Calculated properties

Formula & Space group & Case & Theory & Remark & Result \\
\hline
NiCu & P$\bar{6}$m2 & (11$\bar{2}$0) face, 6.2 Å film & optB88-vdW & doubtful & spin polarisation in the vicinity of the Fermi level -49.89 %; highest spin magnetic moment among all atomic sites 0.479 Bohr magnetons \\
Mn$_{2}$AsPO$_{8}$ & Amm2 & - & DFT-PBE & doubtful: the average over energy may be far from the value at the Fermi level itself, and can even change the other way & spin polarisation in the vicinity of the Fermi level 99.39 % \\
FeB & Pnma & (0 0 1) face, 7.9 Å film & DFT (LDA) & - & spin polarisation in the vicinity of the Fermi level -53.70 %; highest spin magnetic moment among all atomic sites 1.625 Bohr magnetons \\
TiCrTe$_{4}$ & C2/m & two-dimensional crystal, 1 layer & rev-vdW-DF2 & doubtful & spin polarisation in the vicinity of the Fermi level 29.75 % \\